Calculated properties

crystal	symmetry	theory	remark	result
KHg2(SO3)Cl3	Cmc21	r2SCAN	signs depend on the cell's orientation	d33 (SHG) -3.51 pm/V; d31 (SHG) 1.85 pm/V; d32 (SHG) 0.83 pm/V
W3MoTe2Se6	P-6m2, no. 187	r2SCAN+rVV10	without LO-TO splitting	highest Γ-point phonon frequency 305 1/cm